Calculated properties

a single Mo adatom on Ag(100)
functional: r²SCAN+rVV10
closest Ag separation at the diffusion saddle point (lowest-barrier hop): 2.75 Å
hTS of the easiest hop (zero at the clean surface's outermost atom): 2.21 Å
Bader charge at the transition state of the lowest-barrier hop: 0.32 e
magnitude of the adatom's Hirshfeld spin moment at the transition state of the lowest-barrier hop: 4.81 μB